First-principles data

| formula | symmetry | system | theory | remark | result |
|---|---|---|---|---|---|
| Ba2LaBiO6 | C2/m | Bi on La's site | r²SCAN with HSE06 band edges | further charges may be stable | zero phonon line (electron capture at charge +1) 1.87 eV; relaxation energy (electron capture at charge +1) 0.58 eV; mean phonon energy (electron capture at charge +1) 63 meV; lower bound on the Huang Rhys factor (electron capture at charge +1) 9.2; classical barrier to nonradiative capture (electron capture at charge +1) 0.73 eV; emission peak if radiative (electron capture at charge +1) 1.29 eV |
| rhombohedral yttrium oxyfluoride | - | tungsten interstitial | r²SCAN with HSE06 band edges | further charges may be stable | zero phonon line (electron capture at charge +3) 4.04 eV; relaxation energy (electron capture at charge +3) 0.82 eV; mean phonon energy (electron capture at charge +3) 59 meV; lower bound on the Huang Rhys factor (electron capture at charge +3) 13.9; classical barrier to nonradiative capture (electron capture at charge +3) 3.18 eV; emission peak if radiative (electron capture at charge +3) 3.22 eV |
| wurtzite GaN | P63mc | Ga on N's site | r²SCAN with HSE06 band edges | - | zero phonon line (electron capture at charge +2) 1.79 eV |
| CuAu-ordered copper indium sulfide | - | vanadium replacing copper | DFT-HSE06 | further charges may be stable | zero phonon line (electron capture at charge +2) 1.00 eV; relaxation energy (electron capture at charge +2) 0.35 eV; mean phonon energy (electron capture at charge +2) 34 meV; lower bound on the Huang Rhys factor (electron capture at charge +2) 10.4; classical barrier to nonradiative capture (electron capture at charge +2) 0.30 eV; emission peak if radiative (electron capture at charge +2) 0.65 eV |